Computed values

Y2Pd3Pt3Si (P1) by r2SCAN => ⟨dNN⟩ for Pd 2.394 Å
La2CuPd5Al (Cm) by r2SCAN => ⟨dNN⟩ for Pd 2.514 Å, ⟨dNN⟩ for Cu 2.553 Å